gallium antimonide-I, tin atom occupying an antimony lattice site (SnSb); DFT-HSE06; distance from the Sn atom to its nearest neighbour, Ga (charge 0): 2.59 Å; displacement of the Sn atom from the lattice site (charge 0): 0.00 Å